Simulation summary

According to RPBE, HfO2 [P21/c, monoclinic] (baddeleyite-type, a < b < c setting, β = 100°, [010] compression with zero transverse and shear stresses) has a true compressive stress (at 0.8% compressive strain) of 2.02 GPa, a true compressive stress (at 2% compressive strain) of 4.98 GPa, a true compressive stress (at 4% compressive strain) of 10.0 GPa, a true compressive stress (at 5% compressive strain) of 12.5 GPa, a true compressive stress (at 6% compressive strain) of 15.1 GPa and a true compressive stress (at 7% compressive strain) of 17.1 GPa.
At the HSE06 on r2SCAN geometries level, a Zn atom (bonded to 4 O; 2.19 Å from the defect) at an O vacancy (charge 0; the missing O was bonded to 1 In and 3 Zn; nearest metals In at 1.6 Å, Zn at 1.8 Å, Zn at 2.2 Å, Zn at 2.6 Å and In at 3.2 Å) in amorphous InGaZnO4 (remark: such values missed their lab check; a learned potential made the glass) shows a quadrupole coupling C_Q of ⁶⁷Zn of 36.3 MHz.
According to DD-PBE0, substitutional F on the O site in amorphous In-Ga-O (In:Ga = 1:2) (for E_F at the conduction band minimum and ½F2 and ½O2 reservoirs, at the oxygen site formerly bound to gallium at 1.94 and 1.97 Å and indium at 2.19 Å) (remark: a learned potential made the glass; not checked against measurements; one site in one model; includes a lasting rearrangement of the glass) has a formation energy (charge -1) of 0.19 eV.
At the TASK on r2SCAN geometries level, SiGe (F-43m) with B on 6.25% of the Ge sites (1.5×10²¹ cm⁻³) (ordered alloy, periodic array of neutral dopants, at the undoped r2SCAN lattice, no spin-orbit coupling) (remark: not checked against measurements) shows a number of free holes per dopant of 1.